Simulation summary

| Compound | Symmetry | System | Theory | Remark | Result |
|---|---|---|---|---|---|
| oxygen interstitial in low-density a-InGaZnO$_4$ with a density of 4.75 g cm⁻³ | - | site forming a peroxide in charge state 0, one O bonded to Ga (1.91 Å) and Zn (2.03 Å), the other to Ga (1.89 Å) and Zn (2.20 Å), Fermi level at the CBM, relative to ½O$_2$ | HSE06 (relaxed in HSE06) | a learned potential made the glass; not checked against measurements, and a related check on crystals missed; one site in one model; a lower form of another sort isn't counted | formation energy (charge -1) 0.44 eV |
| Si(100)-(2×1), with one H on each dimer atom | - | band of the Si-H stretch of SiH bonded to three Si (8 modes per cell), 1.2 nm² cell | rev-vdW-DF2 | - | harmonic wavenumber (intensity-weighted mean) 2084 cm-1 |
| Mo(NtBu)2(NMe2)2 adsorbed on amorphous SiO2 with 4.1 OH per nm² | - | coverage 0.34 per nm², intact | r2SCAN+rVV10 | one small patch, and a learned potential made the glass; the surface is metastable, as it has a lower form; at best metastable, as a reacted form is lower in r2SCAN+rVV10 | deformation energy of the surface 0.19 eV; deformation energy of the adsorbate 0.18 eV; interaction energy of the deformed adsorbate and surface -1.73 eV; nonlocal dispersion term of the adsorption energy -0.60 eV |
| interstitial H near the interfaces of Hf$_{0.5}$Zr$_{0.5}$O$_2$ over SiO$_2$ on Si(001) | - | 1.5 Å into the amorphous Hf0.5Zr0.5O2 from interface 3, the second interface of SiO2 with Hf0.5Zr0.5O2, bonded to 1 O at charge +1, bonded to 1 Hf at charge -1, Fermi level at the VBM of Si, against H2 molecules | HSE06 | one site in one model; not checked against measurements | formation energy (charge +1) 0.31 eV; formation energy (charge 0) 2.57 eV; formation energy (charge -1) 1.96 eV |
| pair of neutral S and Te atoms in vacuum | - | lowest-energy state found, with respect to the isolated atoms | scalar-relativistic MP2 | not checked against measurements | interaction energy (1 Å apart) 143.2 eV; interaction energy (1.1 Å apart) 96.87 eV; interaction energy (1.2 Å apart) 65.18 eV; interaction energy (1.3 Å apart) 42.80 eV; interaction energy (1.4 Å apart) 26.97 eV; interaction energy (1.5 Å apart) 15.97 eV |
| TiSi$_2$ | Fddd, #70 | freestanding 1.07-nm-thick (001)-oriented thin film, a shortest and c longest, 5 atomic planes, 5.1 ordered N adatoms per nm² on the top side, I ∥ [100] at 300 K | RPBE on rescaled r2SCAN geometries | not checked against measurements | ballistic conductance per width 5.80 G₀/nm; ballistic conductance per cross-sectional area 0.418 ×10¹⁵ S/m²; ratio to the bulk's ballistic conductance per area 0.632; ratio to the bulk's conductivity (at the same constant relaxation time) 0.355 |
| In-Ga-Zn oxide (amorphous, 3:1:1 metal atomic ratio) | - | O atom (bonded to 3 In and 1 Ga; 2.49 Å from the defect) at an O vacancy (charge +2; the missing O was bonded to 3 In; nearest metals In at 2.2 Å, In at 2.2 Å, In at 2.7 Å, In at 3.4 Å and In at 3.6 Å) | LAK on r2SCAN geometries | such values missed their lab check; a learned potential made the glass; includes a lasting rearrangement of the glass | quadrupole coupling C_Q of ¹⁷O -1.50 MHz |
| amorphous In-Ga-Zn oxide (In:Ga:Zn = 1:4:1) | - | Zn atom (bonded to 5 O; 2.92 Å from the defect) at an O vacancy holding one H (charge +1; as H on metal; the missing O was bonded to 3 Ga; nearest metals Ga at 1.8 Å, Ga at 2.0 Å, Ga at 2.2 Å, Ga at 3.1 Å and Zn at 3.1 Å) | HSE06 on r2SCAN geometries | such values missed their lab check; a learned potential made the glass | quadrupole coupling C_Q of ⁶⁷Zn -15.7 MHz |
| pair of neutral Cu and Br atoms in vacuum | - | Φ = V/V$_C$, with V$_C$ the bare-nucleus Coulomb repulsion, lowest electronic state found | scalar-relativistic r2SCAN | not checked against measurements | screening function (0.6 Å apart) 0.0369; screening function (0.7 Å apart) 0.0251; screening function (0.8 Å apart) 0.0161; screening function (0.9 Å apart) 0.0104; screening function (1 Å apart) 0.00683; screening function (1.1 Å apart) 0.00454 |
| XeF$_2$ on hydroxylated m-HfO$_2$ ($\bar{1}$11) with 2.3 on-top OH, 2.3 bridging OH and 2.3 co-adsorbed H$_2$O molecules per nm² | - | coverage 0.76 per nm², reacted: split into Xe (unbound) and 2 × F (on Hf), 2 Xe-F bonds opened | RPBE-D3//r2SCAN+rVV10 | not checked against measurements; other products may be lower | reactive adsorption energy from the gas (negative if exothermic) -2.01 eV |
| gas-phase reaction Si(iBu)4 → SiH(iBu)3 + Me2C=CH2 | - | - | ωB97M(2)//PBE0-D3(BJ) | not checked against measurements | reaction enthalpy at 298 K 108.7 kJ/mol |
| clean TiN(100) | - | reaction Ru(dmbd)(CO)3 → Ru(CO)3* + dmbd* (Ru(dmbd)(CO)3 = tricarbonyl(2,3-dimethylbutadiene)ruthenium) at a full inhibitor layer of acetylacetone (enol) (bound by Hacac → C5H7O2* + ½ H2; 3.4 per nm²), less one molecule per cell,, lateral cell area 1.78 nm², under 10 Pa of gas | transition-state theory on r2SCAN+rVV10 | not checked against measurements; from a constrained structure, not a true saddle; its electronic state is in doubt; with estimated vibrations | log10 of the prefactor of the reaction from the adsorbed state in s⁻¹ (250 °C) 11.1; log10 of the rate constant of the reaction from the adsorbed state in s⁻¹ (250 °C) -12.5 |
| supported Co_3 cluster on bare ZrN(100) | - | most stable structure located, not reacted with the substrate | RPBE | the same calculation in r2SCAN+rVV10 missed its lab check; its magnetic state differs between methods | binding energy per atom against isolated adatoms (positive if bound) 0.47 eV; energy to detach one atom as an isolated adatom 0.58 eV; energy per atom relative to the bulk metal 1.41 eV; binding energy per atom against free atoms (positive if bound) 2.94 eV |
| In-Ga-Zn oxide (amorphous, 4:2:3 metal atomic ratio) | - | O atom (of a hydroxyl; neighbours Zn at 1.94 Å (which has 5 O), In at 2.11 Å (5 O); H at 1.017 Å; 1.02 Å from the defect) at interstitial H (charge +1; as a hydroxyl; nearest metals Zn at 2.3 Å, In at 2.4 Å, Ga at 2.5 Å, Zn at 2.7 Å and In at 3.0 Å) | r2SCAN with a full core hole | such values missed their lab check; a learned potential made the glass; includes a lasting rearrangement of the glass | shift of the onset of the O K-edge absorption (relative to the same atom without the defect) 0.93 eV; shift of the centroid of the O K-edge absorption (relative to the same atom without the defect) 1.00 eV |
| In-Ga-Zn oxide (amorphous, 10:1:1 metal atomic ratio) | - | O atom (bonded to 3 In and 1 Zn; 2.99 Å from the defect) at an O vacancy holding one H (charge -1; as H on metal; the missing O was bonded to 3 In; nearest metals Ga at 1.6 Å, In at 2.1 Å, In at 2.1 Å, In at 2.2 Å and In at 3.9 Å) | r²SCAN | such values missed their lab check; a learned potential made the glass; it may ionize in a larger cell; metals trap two of the electrons, and in HSE06 such forms are almost never as stable as charge +1 | quadrupole coupling C_Q of ¹⁷O -1.92 MHz; field-gradient asymmetry η 0.75 |
| CCHCHC adsorbed on θ-CuAl$_2$(001) with Al termination | - | - | RPBE//rev-vdW-DF2 | the same calculation in rev-vdW-DF2 missed its lab check | formation energy (against CH4(g) and H2(g)) 6.36 eV |
| silicon-rich amorphous SiN:H containing 13 at.% hydrogen (modeled as Si$_{52}$N$_{56}$H$_{16}$) | - | one H2O molecule, most favorable site in one cell, center to nearest glass atom 2.32 Å before insertion, shortest contact after insertion 1.83 Å for H–N | r2SCAN+rVV10 | not checked against measurements; the glass is a bond-switching model; for the intact gas, which may also react with the glass | solution energy (from the free gas, negative if bound) -0.62 eV; zero-point correction to the solution energy 0.12 eV |
| β-Si$_3$N$_4$ | - | Si self-interstitial, charge -3, spin 1/2, about C3h symmetry, nucleus: N with 3 Si at 1.73 to 1.82 Å, 2.73 Å from the atom with the most spin, mean of 3 alike | r2SCAN on HSE06 geometries | - | quadrupole coupling eQVzz/h of ¹⁴N -2.43 MHz; net spin on the atom (in its Voronoi cell) 0.006 electrons |
| CHCHCHC(a) → CCHCHC(a) + H(a) on the Ni(111) facet | - | - | RPBE//rev-vdW-DF2 | not checked against measurements | reaction energy (each species adsorbed separately) -0.03 eV |
| yttrium-doped ZrO$_2$ in the polar Pca2_1 phase, Y on 6.25% of cation sites with compensating V_O on 1.56% of O sites | - | (111) film, biaxial strain ε = +1%, one Zr$_{30}$Y$_2$O$_{63}$ quasirandom cell, lowest-lying unconstrained +P to −P path found, 32 f.u. | HSE06 on r2SCAN+rVV10 geometries | not checked against measurements | switching barrier 19.2 meV per formula unit |
| α-Al$_2$O$_3$ | R$\bar{3}$c, #167 | Cu interstitial defect, net charge +1 e | HSE06 | - | on-site force constant of Cu (softest direction) 6.4 eV/Å²; on-site force constant of Cu (intermediate direction) 6.4 eV/Å²; on-site force constant of Cu (stiffest direction) 18.8 eV/Å² |
| 2H polytype of MoSe$_2$ (P63/mmc) with vanadium replacing 12.5% of the molybdenum (2.0×10²¹ dopant atoms per cm³) | - | neutral dopants periodically arranged in the layered bulk, cell fixed to the undoped r2SCAN+rVV10 one, spin-orbit interaction omitted | TASK on r2SCAN+rVV10 geometries | the same calculation in HSE06 missed its lab check | optical effective mass along c (undoped host with as many holes in rigid bands) 1.59 m_e; optical effective mass perpendicular to c (undoped host with as many holes in rigid bands) 0.857 m_e |
| H-terminated Ge(110) (apart from the reaction site) | - | band of the bend of GeH bonded to three Ge (4 modes per cell) at the reacting site after the step PH3(g) → PH2* + H* (at two bonded surface atoms (bare Ge and bare Ge)), 1.4 nm² per periodic cell | PBEsol | the product may have lower forms | harmonic wavenumber (intensity-weighted mean) 538 cm-1 |
| Be-substituted m-phase Hf$_{0.5}$Zr$_{0.5}$O$_2$ (P21/c) with a Be cation fraction of 9.38% and a compensating O-vacancy fraction of 4.69% | - | fully relaxed Zr$_{15}$Hf$_{14}$Be$_3$O$_{61}$ supercell, one special quasi-random structure | r²SCAN | not checked against measurements | energy relative to the polar Pca21 phase -63.9 meV per formula unit |
| the gas-phase reaction Sb(OEt)3 → Sb(OH)(OEt)2 + C2H4 | - | - | ωB97M-V//PBE0-D3(BJ) | not checked against measurements | reaction enthalpy at 298 K 54.1 kJ/mol; Gibbs energy of reaction at 298 K and 1 bar 6 kJ/mol; Gibbs energy of reaction at 500 K and 1 bar -29 kJ/mol; Gibbs energy of reaction at 700 K and 1 bar -65 kJ/mol |
| Ru adatom on hcp Ru(0001) | - | larger simulation cell, 150 sites, ideal bulk termination | r²SCAN | this method missed its lab check; uses lower magnetic states in which it wasn't relaxed | migration barrier 0.59 eV |
| pair of neutral Mg and Hf atoms in vacuum | - | lowest-energy state found, with respect to the isolated atoms | scalar-relativistic PBE0 | not checked against measurements; lacks spin-orbit coupling, which matters here | interaction energy (1.5 Å apart) 16.10 eV; interaction energy (1.6 Å apart) 11.59 eV; interaction energy (1.8 Å apart) 6.378 eV; interaction energy (2 Å apart) 3.375 eV; interaction energy (2.2 Å apart) 1.582 eV; interaction energy (2.4 Å apart) 0.530 eV |
| gas-phase ion-pair dissociation e⁻ + WS$_3$ → WS$_2$⁺ + S⁻ + e⁻ | - | - | CCSD(T)//ωB97X-D3(BJ) | not checked against measurements; some of this molecule's thresholds have a large triples correction | thermochemical threshold energy at 0 K 10.72 eV |
| a (110) superlattice of perovskite SrTiO3 and CaZrO3 | - | 1 and 1 cation planes in turn, stress-free, space group Ccc2 | DD-PBE0 on r2SCAN+rVV10 geometries | not checked against measurements | computed band gap 4.91 eV |
| cyclo[CH(CH3)CH2CH2CH2CH2] adsorbed on Sc/Si-terminated ScSi(010) (axes c < a < b) | - | - | rev-vdW-DF2 | - | zero-point energy change on adsorption 0.02 eV; net Bader charge on the adsorbate -0.16 e; work function change on adsorption (one adsorbate per 1.16 nm²) -0.41 eV; highest harmonic wavenumber of the adsorbate 3004 cm-1 |
| CsCl-type IrAl(110) with 7.9 F atoms per nm², deposited at random and annealed | - | mean of 2 samples, 101 Å² surface cell | r²SCAN | - | mean Al-F bond length between added atoms and the substrate 1.83 Å; mean Ir-F bond length between added atoms and the substrate 2.33 Å |
| NaCl-type Al$_{0.83}$Sc$_{0.17}$N with In substituting 8.33% of the cations | - | fully relaxed Al$_{36}$Sc$_8$In$_4$N$_{48}$ supercell, one special quasi-random structure | HSE06 on r2SCAN+rVV10 geometries | the same calculation in r2SCAN+rVV10 missed its lab check | energy relative to the wurtzite phase 280.7 meV per formula unit |